First-principles data

| compound | space group | system | observed | method | remark | net magnetic moment [μB per atom] |
|---|---|---|---|---|---|---|
| FeNbF6 | Fm-3m | spins alternating (311) planes | - | PBEsol | - | 0.00 |
| Heusler MnFe2Si | - | - | saturation moment per atom = 0.44 μB (L2_1) | MS-B86bl | - | 0.75 |
| orthorhombic K2VCl3F | Immm | spins alternating (110) planes | - | HSE06 | - | 0.00 |
| CaFe2Si2 | I4/mmm | -1% uniaxial strain along [001] | - | LDA | - | 0.00 |
| CrFe5Al4 | P4/mmm | - | - | AM05 | - | 0.01 |
| rhombohedral KSmS2 | R-3m | - | - | PBEsol | - | 1.25 |
| monoclinic Ca2Cu2Cr2TeS5 | Pm | - | - | LDA | - | 0.50 |
| trigonal BaDyO6I | P312 | - | - | r2SCAN | doubtful: the cell isn't fully relaxed | 0.56 |
| hexagonal ErZnSn | P63/mmc | - | - | PBEsol | - | 0.81 |
| CrIr3 | P63/mmc | +0.75% uniaxial strain along [0001] | - | PBEsol | - | 0.12 |
| orthorhombic Ba2FeGaO5 | Ima2 | - | - | r2SCAN | - | 0.00 |
| hexagonal Ni3Co | P63/mmc | +2.4% biaxial strain in the (0001) plane | unstrained Ni3Co (Fm-3m): saturation moment per atom = 0.9 μB (extrapolated to 0 K and infinite field, magnetic induction) | HSE06 | doubtful: the cells may be in different spin or electronic states, so their differences needn't come from the stated change | 1.07 |
| cubic Fe3Ge | Pm-3n | - | Fe3Ge (hexagonal D0_19 (ε), P63/mmc): saturation moment per atom = 1.65 μB (0 K) | mBEEF | - | 1.98 |
| NdCuIn3 | I4mm | - | - | mBEEF | - | 0.70 |
| monoclinic W2Ir3Co3 | Pm | - | - | MS2 | - | 0.43 |
| CrPt2Ag | P4/mmm | - | - | PBEsol | - | 0.00 |
| tetragonal Mn2RuAuSb2 | P-4m2 | +3% uniaxial strain along [110] | - | r2SCAN | - | 1.29 |
| trigonal Nb2Co | P-3m1 | - | - | r2SCAN | - | 0.46 |
| orthorhombic MnGaNO | Pca21 | - | - | AK13 | not the ground state | 1.25 |
| cubic Ni2GeO4 | Fd-3m | -3% uniaxial strain along [110] | - | HSE06 | - | 0.57 |
| HfZr2VN4 | Cm | - | - | N12 | - | 0.00 |
| tetragonal Sc4NiIn3 | P4/mmm | spins ferromagnetic | - | SOGGA11 | - | 0.09 |
| tetragonal Ti2Pd4Ni2B | I4/mmm | - | - | PBEsol | - | 0.27 |
| Cs2NiRhS4 | P2/c | -3% uniaxial strain along [010] | - | PBEsol | - | 0.12 |